DFT results

Task: estimate the DFT-LDA result for a rhombohedral Si₂CGe(112̄0) slab in R3m, rhombohedral (8.4 Å thick film) (remark: doubtful: it includes the strain energy of another functional's geometry).
Answer: surface formation energy 0.82 J/m^2

Task: estimate the r²SCAN result for a rhombohedral In₂NSb(112̄0) slab in R3m, rhombohedral (5.8 Å thick film) (remark: doubtful: it includes the strain energy of another functional's geometry).
Answer: surface formation energy 0.32 J/m^2

Task: estimate the r²SCAN result for a hexagonal ScCu₂N₂I(112̄0) slab in P6̄m2, hexagonal (8.1 Å thick film).
Answer: surface formation energy 0.48 J/m^2

Task: estimate the GGA-PBE result for a cubic MgLaHg₂(110) slab in Fm3̄m, cubic (5.3 Å thick film).
Answer: surface formation energy 0.72 J/m^2

Measurements on Ti (phase not stated) find a mean surface energy of 1.7 J/m² (high temperature, printed temperature unit doubtful).
Task: estimate the r²SCAN result for a cubic Ti(110) slab in Fm3̄m, cubic (8.6 Å thick film).
Answer: surface formation energy 2.01 J/m^2

When Pd (fcc, Fm-3m) is measured, the mean surface energy is 2.1 J/m².
Task: estimate the GGA-PBE result for a Pd(001) slab (9.8 Å thick film) (remark: doubtful: it includes the strain energy of another functional's geometry).
Answer: surface formation energy 1.55 J/m^2

Task: estimate the GGA-PBE result for a trigonal CoNiAs₂(101̄0) slab in P3̄m1, trigonal (9.4 Å thick film).
Answer: surface formation energy 0.88 J/m^2

Task: estimate the MEAM (force field) result for a monoclinic CoCu₃(001) slab in C2/c, monoclinic (7.0 Å thick film).
Answer: surface formation energy 1.48 J/m^2

In experiments on SiO2 (quartz, P3121), the mean surface energy is 0.78 J/m² (powder).
Q: What does DFT-LDA give for an alpha-quartz SiO₂(0001) slab (11.0 Å thick film) (remark: doubtful: it includes the strain energy of another functional's geometry)?
A: The surface formation energy is 2.47 J/m^2.

Task: estimate the rigid-ion Morse (force field) result for a cubic Cu₂O(111) slab in Pn3̄m, cubic (7.3 Å thick film).
Answer: surface formation energy 0.73 J/m^2

Q: What does DFT-LDA give for an orthorhombic PtSi(001) slab in Pnma, orthorhombic (14.8 Å thick film) (remark: doubtful: it includes the strain energy of another functional's geometry)?
A: The surface formation energy is 1.82 J/m^2.

Task: estimate the PW91 result for an orthorhombic TiSi(010) slab in Cmmm, orthorhombic (8.3 Å thick film) (remark: doubtful: it includes the strain energy of another functional's geometry).
Answer: surface formation energy 1.11 J/m^2